Simulation summary

Within r²SCAN, PdPt6Cu (P4/mmm) is found to have a resistivity–mean free path product along the worst axis of 8.24 ×10⁻¹⁶ Ω m².
Within r²SCAN, Zr4Nb3 (P21/m) is found to have a resistivity–mean free path product along the worst axis of 15.7 ×10⁻¹⁶ Ω m².
MgAl5 (P-6m2) was studied in r²SCAN, where its resistivity–mean free path product along the worst axis equals 8.35 ×10⁻¹⁶ Ω m².
Within r²SCAN, YPd4Zn2Al (R-3m, #166) is found to have a resistivity–mean free path product along the worst axis of 15.5 ×10⁻¹⁶ Ω m².
Ti2Ta4W (P-1, #2) was studied in r²SCAN, where its resistivity–mean free path product along the worst axis equals 10.5 ×10⁻¹⁶ Ω m².
Within r²SCAN, Zr6CuIn2 (P-62m, #189) is found to have a resistivity–mean free path product along the worst axis of 35.1 ×10⁻¹⁶ Ω m².
Ni2NbGa (P63/mmc, #194) was studied in r²SCAN, where its resistivity–mean free path product along the worst axis equals 28.4 ×10⁻¹⁶ Ω m² and its spin polarization of the current equals 16 %.
LaYAu2 (Amm2, #38) was studied in r²SCAN, where its resistivity–mean free path product along the worst axis equals 20.5 ×10⁻¹⁶ Ω m².
Within r²SCAN, Ca2NpN3 (C2/m, #12) is found to have a resistivity–mean free path product along the worst axis of 909 ×10⁻¹⁶ Ω m² and a spin polarization of the current of 100 %.
Within r²SCAN, Sc3HfZr4N8 (R-3m) is found to have a resistivity–mean free path product along the worst axis of 12.3 ×10⁻¹⁶ Ω m².
Within r²SCAN, Ti5TaC3 (C2/m, #12) is found to have a resistivity–mean free path product along the worst axis of 19.1 ×10⁻¹⁶ Ω m².
Ti3Pd2Pt (P4/mmm, #123) was studied in r²SCAN, where its resistivity–mean free path product along the worst axis equals 9.99 ×10⁻¹⁶ Ω m².
Pd2PtBi (Pmma) was studied in r²SCAN, where its resistivity–mean free path product along the worst axis equals 31.3 ×10⁻¹⁶ Ω m².
La6AuGe2 (Immm) was studied in r²SCAN, where its resistivity–mean free path product along the worst axis equals 52.0 ×10⁻¹⁶ Ω m² and its spin polarization of the current equals -10 %.
Mg2VRh3 (Cmmm, #65) was studied in r²SCAN, where its resistivity–mean free path product along the worst axis equals 37.4 ×10⁻¹⁶ Ω m².
Within r²SCAN, La2Au3Sn6 (I4mm) is found to have a resistivity–mean free path product along the worst axis of 40.1 ×10⁻¹⁶ Ω m².